DFT results

4H-SiC in P63mc, Mg on Si's site next to O on C's site, 4H polytype, charge 0, on the Si site with 4 C at 1.88 to 1.89 Å and the C site with 4 Si at 1.88 to 1.90 Å, atom: C with 3 Si at 1.80 to 1.82 Å and 1 Mg at 2.06 Å, 2.1 Å from the defect
functional: DFT-r2SCAN
ground-state q_Bader(C): -2.76 e
change in C Bader charge relative to the perfect crystal: -0.03 e

Ru(0001)-(1×1)-H with H in all fcc hollows, C atom (bonded to 2 H, N and C; one of 4 alike) of intact adsorbed SiH2(NEt2)2, coverage 0.63 per nm²
functional: r2SCAN on r2SCAN+rVV10 geometries
remark: at best metastable, as a reacted form is lower
ground-state partial charge on C from Bader analysis: 0.37 e
atoms-in-molecules (AIM) charge on C with the core vacancy present and its charge counted: -0.75 e
adsorbate's uptake of Bader electrons in response to core ionisation (overstates the charge transfer): 0.47
highest minus lowest initial-state C 1s core-level shift (CLS) among like atoms: 0.27 eV

(100)-oriented Si0.5Ge0.5 with a bare surface (tilted dimers, p(2×2) superstructure), C atom (bonded to H, 2 C and Ru; one of 8 alike) of intact adsorbed RuCp2, coverage 0.82 per nm²
functional: r2SCAN on r2SCAN+rVV10 geometries
remark: one random arrangement of the alloy; partly dissociated, with a bond stretched by over 18%; less sure, as electrons probably drifted into a level that the hole pulls down
atoms-in-molecules (AIM) charge on C with the core vacancy present and its charge counted: -1.23 e
adsorbate's uptake of Bader electrons in response to core ionisation (overstates the charge transfer): 0.41

fluorinated monoclinic HfO2(-111) surface (18.3 F/nm²), C atom (bonded to 2 H, N and C; C-N 1.48 Å, C-C 1.52 Å) of intact adsorbed Hf(NEtMe)4, coverage 0.76 per nm²
functional: r2SCAN on r2SCAN+rVV10 geometries
remark: the surface is metastable, as it has a lower form; a bond of the surface opens
ground-state partial charge on C from Bader analysis: 0.33 e
atoms-in-molecules (AIM) charge on C with the core vacancy present and its charge counted: -0.78 e
adsorbate's uptake of Bader electrons in response to core ionisation (overstates the charge transfer): 0.12

bare β-Si3N4 (0001) surface, C atom (bonded to 2 H and C, and to N of the surface) of intact adsorbed C2H4, coverage 0.67 per nm²
functional: r2SCAN on r2SCAN+rVV10 geometries
remark: the surface is metastable, as it has a lower form
ground-state partial charge on C from Bader analysis: 0.32 e
atoms-in-molecules (AIM) charge on C with the core vacancy present and its charge counted: -0.74 e
adsorbate's uptake of Bader electrons in response to core ionisation (overstates the charge transfer): 0.71

beta-Ga2O3, (Zr_Ga–C_O) defect complex, charge -1, on the Ga site with 6 O at 1.94 to 2.08 Å and the O site with 4 Ga at 1.87 to 2.08 Å, atom: C with 3 Ga at 1.86 to 1.98 Å and 1 Zr at 2.10 Å, part of the defect
functional: DFT-r2SCAN
ground-state q_Bader(C): -1.65 e

hydroxylated (0001) surface of hexagonal La2O3 with 10.0 OH groups per nm², C atom (bonded to 3 H and C; one of 2 alike) of intact adsorbed acetylacetone (enol), coverage 0.83 per nm²
functional: r2SCAN on r2SCAN+rVV10 geometries
remark: one of several forms of this termination; the surface is metastable, as it has a lower form; at best metastable, as a reacted form is lower; a bond of the surface opens; a little less sure, as it converged slowly
atoms-in-molecules (AIM) charge on C with the core vacancy present and its charge counted: -1.08 e
adsorbate's uptake of Bader electrons in response to core ionisation (overstates the charge transfer): 0.18

monoclinic ZrO2, (Sr_Zr–C_O) defect complex, charge +2, on the O site with 3 Zr at 2.05 to 2.16 Å, atom: C with 2 O at 1.31 to 1.32 Å and 2 Zr at 2.36 to 2.64 Å, part of the defect
functional: DFT-r2SCAN
ground-state q_Bader(C): 1.17 e

α-cristobalite SiO2(101) with 4.9 single silanols per nm², C atom (in C4H12NO3Si; bonded to 3 H and C; C-C 1.51 Å) of the adsorbed product of the step O-SiH2(NEt2)* + O3 → O-SiH2(NEtCHMe-OOOH)* (earlier: SiH2(NEt2)2 binds at O-H and loses NEt2 as HNEt2), coverage 0.61 per nm²
functional: r2SCAN on r2SCAN+rVV10 geometries
remark: the product may have lower forms
ground-state partial charge on C from Bader analysis: 0.02 e
atoms-in-molecules (AIM) charge on C with the core vacancy present and its charge counted: -1.10 e
adsorbate's uptake of Bader electrons in response to core ionisation (overstates the charge transfer): 0.06

amorphous Al2O3 surface with OH at an areal density of 7.2 nm⁻², C atom (in a molecule with no bond to the surface; bonded to 2 H, N and C; one of 2 alike) of intact adsorbed SiMe3(NEt2), coverage 0.90 per nm²
functional: r2SCAN on r2SCAN+rVV10 geometries
remark: one small patch, and a learned potential made the glass; the surface is metastable, as it has a lower form
ground-state partial charge on C from Bader analysis: 0.38 e
atoms-in-molecules (AIM) charge on C with the core vacancy present and its charge counted: -0.76 e
adsorbate's uptake of Bader electrons in response to core ionisation (overstates the charge transfer): 0.07

bare cubic TaN(100), distorted, C atom (bonded to 3 H and Si; one of 3 alike) of intact adsorbed SiHMe3, coverage 0.65 per nm²
functional: r2SCAN on r2SCAN+rVV10 geometries
remark: the thin slab distorts; the surface is metastable, as it has a lower form; at best metastable, as a reacted form is lower
ground-state partial charge on C from Bader analysis: -0.81 e
highest minus lowest initial-state C 1s core-level shift (CLS) among like atoms: 0.09 eV

bare InP(110), C atom (bonded to 3 H and N; one of 4 alike) of intact adsorbed SiMe2(NMe2)2, coverage 0.68 per nm²
functional: r2SCAN on r2SCAN+rVV10 geometries
ground-state partial charge on C from Bader analysis: 0.38 e
atoms-in-molecules (AIM) charge on C with the core vacancy present and its charge counted: -0.75 e
adsorbate's uptake of Bader electrons in response to core ionisation (overstates the charge transfer): 0.11
highest minus lowest initial-state C 1s core-level shift (CLS) among like atoms: 0.47 eV

hydroxylated wurtzite ZnO(0001) with a bridging OH density of 5.6 × 10¹⁴ cm⁻², C atom (in C2H7OSn; bonded to 3 H and Sn; one of 2 alike) of the adsorbed product of the step O-SnMe3* + H2O → O-SnMe2(OH)* + CH4 (earlier: SnMe4 binds at O-H and loses Me as CH4), coverage 0.92 per nm²
functional: r2SCAN on r2SCAN+rVV10 geometries
remark: the slab has an unscreened polarization field; the product may have lower forms
ground-state partial charge on C from Bader analysis: -0.47 e
atoms-in-molecules (AIM) charge on C with the core vacancy present and its charge counted: -1.25 e
adsorbate's uptake of Bader electrons in response to core ionisation (overstates the charge transfer): 0.20
highest minus lowest initial-state C 1s core-level shift (CLS) among like atoms: 0.32 eV

clean Ge(100)-p(2×2) surface with asymmetric dimers, C atom (bonded to 3 H and Si; one of 3 alike) of intact adsorbed SiHMe3, coverage 0.78 per nm²
functional: r2SCAN on r2SCAN+rVV10 geometries
ground-state partial charge on C from Bader analysis: -0.80 e
atoms-in-molecules (AIM) charge on C with the core vacancy present and its charge counted: -1.44 e
adsorbate's uptake of Bader electrons in response to core ionisation (overstates the charge transfer): 0.16
highest minus lowest initial-state C 1s core-level shift (CLS) among like atoms: 0.15 eV

wurtzite AlN in P6_3mc, (Y_Al–C_N) defect complex, charge +3, atom: C with 1 N at 1.38 Å, 2 Al at 1.99 to 2.00 Å and 1 Y at 2.42 Å, part of the defect
functional: DFT-r2SCAN
ground-state q_Bader(C): -0.63 e

Mo3Si in Pm-3n, carbon diffusing interstitially, at the highest saddle for diffusion in three dimensions, C next to 4 Mo and 1 Si
functional: DFT-r2SCAN
C Bader charge: -1.60 e
volume of the C atom's Bader basin: 9.6 Å³

clean MgO(100) surface, C atom (bonded to 2 F and C, and to O of the surface) of intact adsorbed hexafluorobutadiene, coverage 0.71 per nm²
functional: r2SCAN on r2SCAN+rVV10 geometries
remark: at best metastable, as a reacted form is lower; less sure, as electrons probably drifted into a level that the hole pulls down
atoms-in-molecules (AIM) charge on C with the core vacancy present and its charge counted: 0.51 e
adsorbate's uptake of Bader electrons in response to core ionisation (overstates the charge transfer): 0.74

bare Co(0001), C atom (bonded to H, 2 C and Pt) of intact adsorbed Pt(MeCp)Me3, coverage 1.19 per nm²
functional: r2SCAN on r2SCAN+rVV10 geometries
remark: at best metastable, as a reacted form is lower
ground-state partial charge on C from Bader analysis: -0.10 e
atoms-in-molecules (AIM) charge on C with the core vacancy present and its charge counted: -1.24 e
adsorbate's uptake of Bader electrons in response to core ionisation (overstates the charge transfer): 0.63

clean Cu(111), C atom (bonded to N and 3 C; one of 2 alike) of intact adsorbed Mo(NtBu)2(NMe2)2, coverage 0.67 per nm²
functional: r2SCAN on r2SCAN+rVV10 geometries
ground-state partial charge on C from Bader analysis: 0.40 e
atoms-in-molecules (AIM) charge on C with the core vacancy present and its charge counted: -0.68 e
adsorbate's uptake of Bader electrons in response to core ionisation (overstates the charge transfer): 0.58
highest minus lowest initial-state C 1s core-level shift (CLS) among like atoms: 0.31 eV

Si(100)-(2×1) with every dimer capped by one OH and one H, the OH groups aligned on one side of the row, C atom (in a molecule with no bond to the surface; bonded to H, C and N; C-C 1.37 Å, C-N 1.37 Å) of intact adsorbed imidazole, coverage 0.85 per nm²
functional: r2SCAN on r2SCAN+rVV10 geometries
remark: the surface is metastable, as it has a lower form
ground-state partial charge on C from Bader analysis: 0.33 e
atoms-in-molecules (AIM) charge on C with the core vacancy present and its charge counted: -0.74 e
adsorbate's uptake of Bader electrons in response to core ionisation (overstates the charge transfer): 0.09

SnO2(110) (rutile), hydroxylated, with 4.7 terminal OH/nm² and 4.7 bridging OH/nm², C atom (in CH3O3S; bonded to 3 H and S) of the adsorbed product of the step OH* + MeSO3H → O3SMe* + H2O, coverage 0.78 per nm²
functional: r2SCAN on r2SCAN+rVV10 geometries
remark: the product may have lower forms
ground-state partial charge on C from Bader analysis: -0.18 e
atoms-in-molecules (AIM) charge on C with the core vacancy present and its charge counted: -1.22 e
adsorbate's uptake of Bader electrons in response to core ionisation (overstates the charge transfer): 0.12

TiB2 in P6/mmm, C_i center, most stable site, C next to 2 B, host B displaced off the lattice sites
functional: DFT-r2SCAN
C Bader charge: -2.42 e
volume of the C atom's Bader basin: 10.2 Å³

clean Ta(110), C atom (in C10H8Mg; bonded to H and 2 C, and to Ta of the surface; one of 2 alike) of reacted MgCp2 (split into C10H8Mg (on Ta) and 2 × H (on Ta)), coverage 0.81 per nm²
functional: r2SCAN on r2SCAN+rVV10 geometries
remark: other products may be lower
ground-state partial charge on C from Bader analysis: -0.29 e
atoms-in-molecules (AIM) charge on C with the core vacancy present and its charge counted: -1.25 e
adsorbate's uptake of Bader electrons in response to core ionisation (overstates the charge transfer): 0.75
highest minus lowest initial-state C 1s core-level shift (CLS) among like atoms: 0.08 eV

(110) surface of molybdenum with a 2×1 superstructure of oxygen in threefold hollows at half-monolayer coverage, C atom (in C12H10Co2O6; bonded to H, C and 2 Co) of reacted dicobalt hexacarbonyl tert-butylacetylene (rearranged), coverage 0.55 per nm²
functional: r2SCAN on r2SCAN+rVV10 geometries
remark: other products may be lower
ground-state partial charge on C from Bader analysis: -0.27 e
atoms-in-molecules (AIM) charge on C with the core vacancy present and its charge counted: -1.10 e
adsorbate's uptake of Bader electrons in response to core ionisation (overstates the charge transfer): 0.79